DFT results

Calculations on Ba₄RhAu (C2/c) with r²SCAN+rVV10 yield a Fermi-level density of states g(E_F) in the presence of SOC of 0.54 per eV per atom.

With HSE06 hybrid DFT, we obtain for a Sn-on-In substitution (Sn_In) in Sr₂In₂O₅ (C2/m) an E(1+/0) - E_VBM of 3.01 eV and an E_CBM - E(1+/0) of 0.02 eV.

Calculations on the V₂SiO₄ (010) surface (Pnma) (top layer a half-occupied layer of V, then O, from the bulk band edges) with r²SCAN+U yield an ionization potential of 3.73 eV.

Calculations on the BaSrSn (101) surface (Pnma) (top layer BaSn, then Ba, from the bulk band edges) with r2SCAN meta-GGA yield an ionization potential of 2.59 eV.

Calculations on the (101̄) surface plane of Gd(SO₄)(OH) (P2₁/c) (top layer O (out of O₄H₂), then O (out of GdO), S, O, Gd (out of GdO), O, O₃H₂ (out of O₄H₂) and O) with r2SCAN meta-GGA yield a γ_surf of 0.55 J/m2.

Calculations on the MgHgSi₂As₄ (001) surface (I4̄) (top layer a half-occupied layer of As, then MgSi, from the bulk band edges) with HSE06 hybrid DFT yield an electron affinity χ of 4.22 eV.

Calculations on the Sr₂Au₂Bi (010) surface (Cmmm) (top layer a half-occupied layer of Bi, then Sr) with r²SCAN+rVV10 yield a directionally averaged tensile surface stress of 0.6 N/m.

Calculations on a random alloy of WS1.5Se0.5 (P63/mmc) with r²SCAN+rVV10 yield a mean nearest-neighbour W–S distance of 2.41 Å and a mean nearest-neighbour W–Se distance of 2.53 Å.

Calculations on a pair made of an Al-on-Zr substitution and a La-on-Zr substitution (Al_Zr–La_Zr) in hafnium zirconate (Pc) (an ordered alloy) with r2SCAN meta-GGA (remark: the host may rearrange around Al_Zr–La_Zr(0)) yield a complex binding energy for (Al_Zr–La_Zr)⁰ from Al_Zr⁰ + La_Zr⁰ (isolated defects minus complex) of 1.22 eV.

With r²SCAN+rVV10, we obtain for a random solid solution of HfₓMo₁₋ₓS₂ (x = 0.762) (P3̄m1) a volume per atom of 21.5 A^3/atom.

With r2SCAN meta-GGA, we obtain for the (001) surface of Ba2InGa3Al4 (P-4m2) (ending in Ga over 2 Al and, on the other side, ending in Ba over Al) an average surface energy of the two slab faces of 1.03 J/m2 and a mean surface stress (f_xx + f_yy)/2 (tension positive) of 0.3 N/m.

With r2SCAN meta-GGA, we obtain for the Ba₂SrO₃ (001) surface (Immm) (top layer Ba, then O, from the bulk band edges) an electron affinity χ of 0.40 eV.

With r2SCAN meta-GGA, we obtain for the lithium metatantalate (001) surface (Pnma) (top layer O (out of 3 O), then a half-occupied layer of Li, Ta, 3 O, 2 O (out of 3 O) and Ta, from the bulk band edges) an electron affinity χ of 5.61 eV.

Calculations on an O-on-N substitution (O_N) in wurtzite indium(III) nitride (P6₃mc) with r²SCAN with HSE06 band edges (remark: further charges may be stable; Its formation energy is below zero at every Fermi level, so either the crystal takes up this defect in bulk, or a competing phase that would limit it isn't listed) yield an E(1+/0) - E_VBM of 0.67 eV and an E_CBM - E(1+/0) of 0.00 eV.

With r²SCAN+rVV10 with HSE06 band edges, we obtain for a S antisite on the Cd site (S_Cd) in Hg₃CdS₄ (I4̄2m) (in the growth that favours it most) (remark: further charges may be stable) a formation energy (E_F = E_g/2) of 1.36 eV.

Calculations on the C₁₈H₁₀CuN₄O₄ (011̄) surface (P1̄) (top layer H (out of CuCONH), then CH, CH (out of C₂H), C (out of C₂H), N, C, CuCON (out of CuCONH) and C) with r²SCAN+rVV10 yield an atom-projected moment m of the Cu atoms closest to the surface of 0.61 Bohr magnetons.

With HSE06 hybrid DFT, we obtain for ZrSnBr6 (C2/m) a calculated bandgap in the monolayer limit of 2.62 eV.

Calculations on a S antisite on the Cd site (S_Cd) in Cd₂SeS (P4̄m2) (in the growth that favours it most) with r²SCAN+rVV10 with HSE06 band edges yield a defect formation energy ΔH_D,q (q = +2, E_F = E_V) of 1.57 eV, a defect formation energy ΔH_D,q (q = +1, E_F = E_V) of 1.62 eV, a defect formation energy ΔH_D,q (q = 0, E_F = E_V) of 2.08 eV, a defect formation energy ΔH_D,q (q = -1, E_F = E_V) of 3.52 eV and a defect formation energy ΔH_D,q (q = -2, E_F = E_V) of 5.13 eV.

With r²SCAN with HSE06 band edges, we obtain for a K-on-Ba substitution (K_Ba) in double perovskite Ba₂MgMoO₆ a ZPL (e⁻ capture at q = 0) of 2.70 eV, a lattice relaxation energy for electron capture by the 0 charge state of 1.17 eV, a mean phonon energy ħω for electron capture at q = 0 of 49 meV, a lower bound on the HR factor for electron capture at charge 0 of 23.7, a classical energy barrier to non-radiative electron capture by the defect in charge state 0 of 0.50 eV and a PL peak position for radiative electron capture by the 0 charge state of 1.53 eV.

With r2SCAN meta-GGA, we obtain for BiFeIrO₆ (P3̄1c) a ΔE_f of -1.03 eV/atom.

Calculations on the (001) surface of Sc4Mg3Ga (P4/mmm) (ending in Sc over Mg and, on the other side, ending in Mg over Sc and Mg) with r2SCAN meta-GGA yield an average surface energy of the two slab faces of 1.08 J/m2 and a mean surface stress (f_xx + f_yy)/2 (tension positive) of 1.6 N/m.

With r²SCAN with HSE06 band edges, we obtain for an Al-on-Mg substitution (Al_Mg) in lithium niobate-type magnesium metatitanate (remark: further charges may be stable) a PL FWHM (300 K, hole capture, initial charge 0) of 0.65 eV.

Calculations on the Ca₂GeB₂O₇ (201) surface (P4̄2₁m) (top layer O, then O, O and B, from the bulk band edges) with HSE06 hybrid DFT yield an electron affinity χ of 1.11 eV.

Calculations on a Cr-on-Nb substitution (Cr_Nb) in Ag₃NbSe₂S₂ (Cmm2) with r²SCAN+rVV10 with HSE06 band edges (remark: further charges may be stable) yield an unpaired electron count at charge 0 of 1 and an unpaired electron count at charge -1 of 2.

Calculations on the (02-21) surface of Cu3VSeS3 (R3m) (ending in 3 Cu over S, from the bulk band edges) with HSE06 hybrid DFT yield an electron affinity χ of 4.75 eV.

With r²SCAN with HSE06 band edges, we obtain for substitutional Si (Si_B) in gamma-orthorhombic elemental boron (site 4g at 0.33 0.98 0, in the growth that favours it most) (remark: further charges may be stable) a formation energy (E_F = E_g/2) of 1.26 eV.

With HSE06 hybrid DFT, we obtain for an interstitial H atom (Hᵢ) in Rb₃Pr₃P₄S₁₆ (P1̄) (remark: 4f levels left out) an E(1+/1-) - E_VBM of 2.05 eV and an E_CBM - E(1+/1-) of 1.22 eV.

With r2SCAN meta-GGA, we obtain for Y as a dilute alloying solute in Cu₂MnAl Heusler alloy (remark: it replaces Mn; with a chemical potential of -0.19 eV for the replaced atom) a solution energy relative to the elemental solute of 0.53 eV.

With HSE06 hybrid DFT, we obtain for the Ba₃SrO₄ (130) surface (Cmmm) (top layer a half-occupied layer of Ba, then O, from the bulk band edges) an ionization potential of 3.13 eV.

Calculations on a Tm-on-Mg substitution (Tm_Mg) in struvite (NH₄MgPO₄·6H₂O) (in equilibrium with the phases into which the crystal would decompose) with r²SCAN+rVV10 with HSE06 band edges yield a formation energy (E_F = E_g/2) of 1.59 eV.

Calculations on the (101) surface of chalcopyrite ZnGeSb2 (I-42d) (ending in half a plane of Sb over Zn, Sb and Ge, from the bulk band edges) with r²SCAN+rVV10 yield an ionization potential of 4.23 eV.

With HSE06 hybrid DFT, we obtain for a pair made of a Si-on-Y substitution and a Si-on-Y substitution (Si_Y–Si_Y) in cubic yttrium(III) oxide (remark: the host may rearrange around Si_Y–Si_Y(-2)) a complex binding energy for (Si_Y–Si_Y)²⁻ from Si_Y¹⁻ + Si_Y¹⁻ (isolated defects minus complex) of 0.68 eV.